compound, space group, method, remark, net spin moment [μ_B/atom]
HfMnAs, No. 62, r2SCAN meta-GGA, -, 0.00
SrIr3B2, No. 191, r2SCAN meta-GGA, -, 0.00
HgNiO2, R-3m, r2SCAN meta-GGA, -, 0.00
ordered Ga4Sn0.5Ge0.5Sb2Te, No. 111, r2SCAN+rVV10, -, 0.00
Co2MnSb, No. 123, r2SCAN meta-GGA, -, 1.50
Cs24Cr7O25(SO3), No. 1, HSE06 hybrid DFT, the magnetic order is undecided, 0.03
MnPd12Cu6, No. 148, r2SCAN meta-GGA, -, 0.00
PbHg7Zn8S16, No. 1, r2SCANh, -, 0.00